With HSE06+D3, we obtain for TaI3Br (C2/m) a computed electronic band gap of 1.05 eV. With MACE-MPA-0 (machine-learned potential), we obtain for Ta4Co3IrGe4 (R3m) an aggregate shear-wave velocity VS of 2.069 km s⁻¹ and a Debye temperature ΘD from the average sound velocity of 270.6 K. Calculations on IrCuZnGa(100) surface (I-4m2) (3.8 Å thick film) with r²SCAN yield an electronic DOS in a window of about ±0.2 eV centered on the Fermi energy of 0.362 states/eV per atom. Calculations on CaMnRhP2(100) surface (I-4m2) (7.9 Å thick film) with r²SCAN yield a computed electronic band gap of 0.00 eV. Calculations on GeSSe (P21/c) with SevenNet-l3i5+D3(BJ) (machine-learned potential) yield a formation energy of -0.31 eV atom⁻¹. With HSE06, we obtain for a neutral As vacancy (next to 6 In) in In2AlAs3 (P-3m1) (24-atom cell, from the pure elements) (remark: doubtful: it includes the strain energy of another functional's geometry) a defect formation enthalpy ΔHf of 0.06 eV. Calculations on the (010) surface of Ti4In (Immm) (7.8 Å film) with BLYP (remark: doubtful: it includes the strain energy of another functional's geometry) yield a surface energy of 1.30 J/m2. Calculations on the neutral Ir vacancy (V(Ir)) in YIrZn (Cmcm) (vs. pure elements, 36 atoms/cell) with HSE06 (remark: doubtful: it includes the strain energy of another functional's geometry) yield a defect formation enthalpy ΔHf of 1.76 eV.